DFT results

Task: estimate the PW91 result for PdTeSe (P3m1).
Answer: DOS within ~0.4 eV of E_F 0.425 states/eV per atom